DFT results

1. Cs2HgSe [Fm-3m]: DFT-PBEsol CBM effective mass 0.28 m_0
2. Tl2CO3 [C2/m], ε_biax = +4.5% in the (010) plane: DFT-PBEsol CBM effective mass 0.85 m_0
3. 24R-SiC [R3m], -1% biaxial strain in the (0001) plane: DFT-PBEsol CBM effective mass 0.47 m_0 [observed: unstrained SiC (α, P63mc): electron mass 0.6 m_e (averaged effective mass)]
4. AlB3N3P [Cm], +3% biaxial strain parallel to (001), zero out-of-plane strain: DFT-PBEsol (remark: doubtful) CBM effective mass 0.84 m_0
5. ZrS2 [P21/c], +1.6% biaxial strain parallel to (010), zero out-of-plane strain: GFN1-xTB (tight binding) (remark: doubtful) CBM effective mass 3.74 m_0
6. AlB3N2P2 [Pmm2]: DFT (LDA) CBM effective mass 0.49 m_0
7. Al2S3 [P61], at 2 GPa: DFT (LDA) CBM effective mass 0.58 m_0
8. SnGeSiN4 [Cm]: WC CBM effective mass 0.28 m_0
9. ScInN2 [R-3m]: TPSS CBM effective mass 0.69 m_0
10. Cs2LiVO4 [Cmc21], ε_biax = -1% in the (001) plane: DFT-PBEsol CBM effective mass 3.58 m_0
11. ferroelectric orthorhombic HfO2, uniaxially strained by +2% along [100]: DFT-PBEsol (remark: doubtful) CBM effective mass 1.51 m_0
12. LuPb2TaO6 [P4/mmm]: AM05 (remark: doubtful) CBM effective mass 0.46 m_0
13. K2SeBr6 [Fm-3m], ε_biax = +0.75% in the (001) plane: DFT-PBEsol CBM effective mass 0.31 m_0
14. CdZnTiSe4 [I-4]: GLLB-SC (remark: doubtful) CBM effective mass 0.78 m_0
15. Hf2ZrS2Se4, sheet, +2.25% uniaxial strain in its plane, at right angles to a shortest lattice vector, other dimensions held: DFT-PBEsol (remark: doubtful) CBM effective mass 0.37 m_0
16. Cd7SeSTe5 [Cm]: DFT (LDA) CBM effective mass 0.05 m_0
17. La2ZrN2S2 [P-6m2]: DFT-PBE CBM effective mass 0.30 m_0
18. Pb6SeTe5 [C2/m], +1.2% biaxial strain in the (100) plane: DFT-PBEsol CBM effective mass 0.13 m_0
19. AlN, -2.4% biaxial strain parallel to (10-10), zero out-of-plane strain: DFT-PBE CBM effective mass 0.31 m_0
20. Cs2LiGaCl6 [Fm-3m]: LDA (VWN) CBM effective mass 0.47 m_0
21. GaAs, shear strain of +3% between the [110] and [001] directions: DFT (LDA) CBM effective mass 0.02 m_0 [observed: unstrained GaAs (F-43m): electron mass 0.068 m_e (Γ valley)]
22. SnSi7C8 [Pm], shear strain of +4.5% between the [010] and [100] directions: DFT-PBEsol CBM effective mass 0.35 m_0
23. Hf2TiSnS8, 2D sheet, uniaxial strain ε_yy = +1%, y in-plane and ⊥ shortest lattice vector: DFT-PBEsol (remark: doubtful: the differences between the cells may be largely numerical noise or rounding) CBM effective mass 0.34 m_0
24. Mo4Se7Te [Pm], +4.5% biaxial strain in the (001) plane, other dimensions held: GFN1-xTB (tight binding) (remark: doubtful: it relaxed to a cell whose proportions differ from the given one's by over 8%) CBM effective mass 0.96 m_0
25. PbAl2HfO6 [I-42m]: DFT-PBEsol CBM effective mass 1.00 m_0
26. Sb2SeTe2, 2D sheet: DFT-PBEsol CBM effective mass 0.10 m_0
27. Hf3ZrO8 [P-42m], under uniaxial strain of -3% in the [001] direction, other dimensions fixed: DFT-r2SCAN CBM effective mass 0.86 m_0
28. In3AlO6 [R3], -0.8% uniaxial strain along [0001]: DFT-PBE CBM effective mass 0.20 m_0
29. MgZnO2 [P-4m2], ε_biax = +1.2% in the (001) plane: GLLB-SC CBM effective mass 0.35 m_0
30. InAl4N5 [R-3m], ε_biax = -1.5% in the (0001) plane: mBJ (remark: doubtful) CBM effective mass 0.50 m_0
31. pretulite (ScPO4), uniaxially strained by +0.75% along [110]: DFT-PBE (remark: doubtful) CBM effective mass 2.55 m_0
32. Cd3Zn2S3Se2 [Cm], uniaxially strained by +2.25% along [001]: DFT-r2SCAN CBM effective mass 0.14 m_0